Simulation summary

slab model of the monoclinic ZrO2 (011) surface (P21/c, free-standing, 8 cation layers), biaxially strained by +1.5%, no adsorbates; HSE06 on r²SCAN+rVV10 geometries (remark: not checked against measurements; the k-mesh can miss a band edge); IP (average of both sides) 6.88 eV; electron affinity E_vac − EC (avg. of both sides) 1.77 eV; calculated energy gap (counting any surface states) 5.11 eV
clean Cu(111), reaction Ru(tmm)(CO)3 → Ru(tmm)(CO)2* + CO* (Ru(tmm)(CO)3 = tricarbonyl(trimethylenemethane)ruthenium) at a full inhibitor layer of butylamine (bound by BuNH2 → C4H10N* + ½ H2; 6.1 per nm²), less one molecule per cell,, cell footprint 1.48 nm²; rev-vdW-DF2//r²SCAN+rVV10 (remark: not checked against measurements; an unconfirmed saddle); apparent activation energy relative to the separated reactants 2.68 eV; activation energy Ea referenced to the adsorbed state 3.11 eV; ΔETS = ETS(with inhibitor) − ETS(without inhibitor), best site on each surface 2.74 eV
bond cleavage in SiIN(CH3)2* yielding N(CH3)2* and SiI* on a hexagonal MoSi2(10-11) surface terminated by Si atoms; r²SCAN+rVV10//rev-vdW-DF2 (remark: not checked against measurements); ΔrE for separately adsorbed species -0.14 eV
amorphous TiO2 with 4.1 OH per nm², HfCl4 adsorbed on a full inhibitor layer of bis(dimethylamino)dimethylsilane (bound by SiMe2(NMe2)2 + H* → SiC4H12N* + C2H7N; 2.0 per nm²), 1.46 nm² cell; r²SCAN+rVV10 (remark: not checked against measurements; one patch of a glass that a learned potential made); molecular ΔE_ads (negative for binding) -1.28 eV
zinc- and titanium-codoped wurtzite AlN, with 16.7% and 16.7% of cation sites occupied, respectively, (0001)-oriented film at +3% biaxial strain, single Al32Zn8Ti8N48 special quasirandom structure; r²SCAN+rVV10 (remark: not checked against measurements); lattice parameter a 3.259 Å; c-axis length 4.890 Å
[TiO(OH)4]²⁻(aq) + C2H4O2(aq) ⇌ [TiO(C2H3O2)(OH)3(H2O)]²⁻(aq), ligand, in any protonation state: acetate; r²SCAN-D4/SMD//B3LYP-D4 with 12 explicit outer waters (remark: not checked against measurements, and ωB97M-V/SMD's mean absolute error on binding constants is 1.8 log units); decimal logarithm of the equilibrium constant K at 25 °C 5.2
gas-phase reaction SbMe2(SH) → SbMe2 + SH; r²SCAN-D4//PBE0-D3(BJ) (remark: not checked against measurements); bond dissociation energy at 298 K (as an enthalpy) 265.3 kJ/mol
LuTl3 (Pm-3m), r2SCAN structure; PBEsol + Boltzmann transport with a constant mean free path (remark: the same calculation in r2SCAN missed its lab check); initial slope dρ_H/dB of the ordinary Hall resistivity at 295 K (negative if electron-like) -0.078 ×10⁻¹⁰ m³/C
a-InZnO (In:Zn = 2:1), O atom (bonded to 2 In and 2 Zn; to 1 In and 2 Zn without the defect; 3.30 Å from the defect) at an O vacancy holding two H (charge +2; as one H on metal and a hydroxyl; the missing O was bonded to 2 In and 2 Zn; nearest metals In at 2.0 Å, Zn at 2.1 Å, In at 2.7 Å, Zn at 3.3 Å and Zn at 3.4 Å); r²SCAN (remark: such values missed their lab check; a learned potential made the glass); ¹⁷O NMR quadrupolar coupling parameter C_Q 3.17 MHz; quadrupolar asymmetry 0.89
Nb2CAs MAX phase (P6_3/mmc, #194), r2SCAN-relaxed structure; HSE; specific Sharvin conductance, (0001) plane 0.629 ×10¹⁵ S/m²; specific Sharvin conductance, (10-10) plane 0.546 ×10¹⁵ S/m²; specific Sharvin conductance, (11-20) plane 0.547 ×10¹⁵ S/m²; specific Sharvin conductance, (10-11) plane 0.556 ×10¹⁵ S/m²
amorphous InGaZnO_x (In/Ga/Zn molar ratio 3/2/1), In atom (bonded to 5 O; 3.05 Å from the defect) at interstitial H (charge -1; as H on metal; nearest metals In at 1.7 Å, Zn at 2.8 Å, In at 3.1 Å, Ga at 3.2 Å and Ga at 3.2 Å); HSE06 on r²SCAN geometries (remark: such values missed their lab check, which had only other elements; a learned potential made the glass; usually not the lowest form at this charge; the sign means little, as η is near 1); ¹¹⁵In quadrupolar coupling constant C_Q -266 MHz
W (Im-3m), averaged over orientations, single crystal with fully diffuse surfaces; r²SCAN + a Boltzmann size-effect model; resistivity at 295 K for a film thickness of 5 nm 13.1 μΩ cm; resistivity at 295 K for a film thickness of 10 nm 9.24 μΩ cm; resistivity at 295 K for a film thickness of 20 nm 7.09 μΩ cm; resistivity at 295 K for a film thickness of 50 nm 5.74 μΩ cm
amorphous InGaZnO_x (In/Ga/Zn molar ratio 1/2/1), In atom (with a share of the trapped electrons; neighbours O at 2.11, 2.19, 2.34 and 2.43 Å; H at 2.22 Å; nearest metal Ga at 2.60 Å; 2.13 Å from the defect) at an O vacancy holding one H (charge -1; as H on metal; the missing O was bonded to 1 In, 1 Ga and 1 Zn; nearest metals Ga at 1.7 Å, In at 2.1 Å, Zn at 2.5 Å, Ga at 2.9 Å and Ga at 3.1 Å); LAK on r²SCAN geometries (remark: such values missed their lab check, which had only other elements; a learned potential made the glass; it may ionize in a larger cell; metals trap two of the electrons, and in HSE06 such forms are almost never as stable as charge +1); ¹¹⁵In quadrupolar coupling constant C_Q -382 MHz; quadrupolar asymmetry 0.32
an O vacancy in amorphous In-Zn oxide (In:Zn = 5:1), 174-atom sample no. 3; HISS + transition-state theory with r²SCAN prefactors (remark: a learned potential made the glass; not checked against measurements; corrected for the glass's own relaxation); defect diffusivity at 100 °C in charge state +2, as log10(D in cm²/s) -22.0; defect diffusivity at 200 °C in charge state +2, as log10(D in cm²/s) -17.4; defect diffusivity at 300 °C in charge state +2, as log10(D in cm²/s) -14.4; defect diffusivity at 400 °C in charge state +2, as log10(D in cm²/s) -12.3
a-InZnO (In:Zn = 1:2), O atom (bonded to 2 In and 2 Zn; to 3 In and 2 Zn without the defect; 3.41 Å from the defect) at an O vacancy (charge +2; the missing O was bonded to 4 In; nearest metals In at 2.4 Å, In at 2.4 Å, In at 2.5 Å, In at 2.7 Å and Zn at 3.0 Å); HSE06 on r²SCAN geometries (remark: such values missed their lab check; a learned potential made the glass; the structure isn't a minimum in HSE06); ¹⁷O NMR quadrupolar coupling parameter C_Q -1.61 MHz
a-HfO2 with a surface OH coverage of 6.7 per nm², reaction O-H* + HfCl4 → O-HfCl3* + HCl at a full inhibitor layer of CF3COOH (bound by CF3COOH + OH* → C2O2F3* + H2O; 4.2 per nm²), less one molecule per cell,, cell footprint 1.19 nm²; rev-vdW-DF2//r²SCAN+rVV10 (remark: not checked against measurements; one patch of a glass that a learned potential made); reaction energy to the fully separated products, referenced to the separated reactants 0.61 eV